Calculations on a 5-atom W cluster on bare RuAl(110) (lowest flat-lying form) with PBEsol yield a shortest W-W distance within the cluster of 2.40 Å, a shortest distance to a surface Ru atom of 2.41 Å, a net Bader charge on the cluster of -0.31 e, a net Hirshfeld spin moment on the cluster of 0.0 μB and an adhesion energy against the free cluster frozen in this shape (positive if bound) of 18.85 eV.
Calculations on a 5-atom W cluster on bare monoclinic WO3(001) (lowest heaped or upright form) with r2SCAN+rVV10 (remark: may include a change of the surface itself) yield a shortest W-W distance within the cluster of 2.41 Å, a shortest distance to a surface O atom of 1.84 Å, a net Bader charge on the cluster of 3.14 e, a net Hirshfeld spin moment on the cluster of 1.0 μB and an adhesion energy against the free cluster frozen in this shape (positive if bound) of 12.28 eV.